We ran r²SCAN on tetragonal Ni15Cu4Ga (P4/mmm) and found that its orbital-resolved DOS at EF for Ni 3d (eV⁻¹ per Ni atom) is 0.82, its orbital-resolved DOS at EF for Cu 3d (eV⁻¹ per Cu atom) is 0.24, its orbital-resolved DOS at EF for Ga 4s (eV⁻¹ per Ga atom) is 0.11 and its orbital-resolved DOS at EF for Ga 4p (eV⁻¹ per Ga atom) is 0.17.

We ran r²SCAN on YZr2Co9 (R-3m) and found that its orbital-resolved DOS at EF for Y 4d (eV⁻¹ per Y atom) is 0.48, its orbital-resolved DOS at EF for Zr 4d (eV⁻¹ per Zr atom) is 0.67 and its orbital-resolved DOS at EF for Co 3d (eV⁻¹ per Co atom) is 1.08.

When La2Pd4Sn3Ge (P-4m2) is calculated with r²SCAN, the orbital-resolved DOS at EF for La 5d (eV⁻¹ per La atom) is 0.83, the orbital-resolved DOS at EF for La 4f (eV⁻¹ per La atom) is 0.10, the orbital-resolved DOS at EF for Pd 4d (eV⁻¹ per Pd atom) is 0.28, the orbital-resolved DOS at EF for Sn 5s (eV⁻¹ per Sn atom) is 0.049, the orbital-resolved DOS at EF for Sn 5p (eV⁻¹ per Sn atom) is 0.54 and the orbital-resolved DOS at EF for Ge 4s (eV⁻¹ per Ge atom) is 0.075.

When trigonal BiGaAsO6 (P-31c) is calculated with r²SCAN, the orbital-resolved DOS at EF for O 2p (eV⁻¹ per O atom) is 0.24.

When tetragonal Ta5B2As (I4/mcm) is calculated with r²SCAN, the orbital-resolved DOS at EF for Ta 5d (eV⁻¹ per Ta atom) is 0.28, the orbital-resolved DOS at EF for B 2p (eV⁻¹ per B atom) is 0.055, the orbital-resolved DOS at EF for As 4s (eV⁻¹ per As atom) is 0.006 and the orbital-resolved DOS at EF for As 4p (eV⁻¹ per As atom) is 0.024.

When Y3Pd4 (R-3) is calculated with r²SCAN, the orbital-resolved DOS at EF for Y 4d (eV⁻¹ per Y atom) is 0.51 and the orbital-resolved DOS at EF for Pd 4d (eV⁻¹ per Pd atom) is 0.084.

We ran r²SCAN on YbAl3AmO7 (Cmm2) and found that its orbital-resolved DOS at EF for Yb 5d (eV⁻¹ per Yb atom) is 0.023, its orbital-resolved DOS at EF for Yb 4f (eV⁻¹ per Yb atom) is 5.18, its orbital-resolved DOS at EF for Al 3p (eV⁻¹ per Al atom) is 0.006, its orbital-resolved DOS at EF for Am 6d (eV⁻¹ per Am atom) is 0.078, its orbital-resolved DOS at EF for Am 5f (eV⁻¹ per Am atom) is 4.83 and its orbital-resolved DOS at EF for O 2p (eV⁻¹ per O atom) is 0.038.

When monoclinic Y6C3Te2 (C2/m) is calculated with r²SCAN, the orbital-resolved DOS at EF for Y 4d (eV⁻¹ per Y atom) is 0.48, the orbital-resolved DOS at EF for C 2p (eV⁻¹ per C atom) is 0.037, the orbital-resolved DOS at EF for Te 5s (eV⁻¹ per Te atom) is 0.002 and the orbital-resolved DOS at EF for Te 5p (eV⁻¹ per Te atom) is 0.039.

We ran r2SCAN+rVV10 on SnTaS4 (C2/m) and found that its orbital-resolved DOS at EF for Sn 5s (eV⁻¹ per Sn atom) is 0.39, its orbital-resolved DOS at EF for Sn 5p (eV⁻¹ per Sn atom) is 0.035, its orbital-resolved DOS at EF for Ta 5d (eV⁻¹ per Ta atom) is 1.37 and its orbital-resolved DOS at EF for S 3p (eV⁻¹ per S atom) is 0.17.

We ran r²SCAN on Rh2CuAl (Fm-3m) and found that its orbital-resolved DOS at EF for Rh 4d (eV⁻¹ per Rh atom) is 1.13, its orbital-resolved DOS at EF for Cu 3d (eV⁻¹ per Cu atom) is 0.63 and its orbital-resolved DOS at EF for Al 3p (eV⁻¹ per Al atom) is 0.17.

We ran r²SCAN on monoclinic La8RuIrPt2 (P2/m) and found that its orbital-resolved DOS at EF for La 5d (eV⁻¹ per La atom) is 0.86, its orbital-resolved DOS at EF for La 4f (eV⁻¹ per La atom) is 0.079, its orbital-resolved DOS at EF for Ru 4d (eV⁻¹ per Ru atom) is 0.13, its orbital-resolved DOS at EF for Ir 5d (eV⁻¹ per Ir atom) is 0.092 and its orbital-resolved DOS at EF for Pt 5d (eV⁻¹ per Pt atom) is 0.088.

When monoclinic Sc4Ta2Ga3N3 (C2/c) is calculated with r²SCAN, the orbital-resolved DOS at EF for Sc 3d (eV⁻¹ per Sc atom) is 0.29, the orbital-resolved DOS at EF for Ta 5d (eV⁻¹ per Ta atom) is 0.41, the orbital-resolved DOS at EF for Ga 4s (eV⁻¹ per Ga atom) is 0.021, the orbital-resolved DOS at EF for Ga 4p (eV⁻¹ per Ga atom) is 0.17 and the orbital-resolved DOS at EF for N 2p (eV⁻¹ per N atom) is 0.039.